DFT results

r²SCAN shifted to the HSE06 gap gives Cs₄As₂O₇ (#5) a long-wavelength limit of the optical refractive index n∞ of 1.67, an ion-clamped dielectric constant of 2.78, a refractive index n (λ = 589 nm) of 1.69, a zero-frequency electronic birefringence Δn(0) of 0.018, a birefringence at 589 nm of 0.018 and an Abbe value of 51.
DFT-r2SCAN predicts that ZnFe₄Ti₃ (#123) has a ρ × λ (worst axis) of 14.3 ×10⁻¹⁶ Ω m² and a transport spin polarisation of 75 %.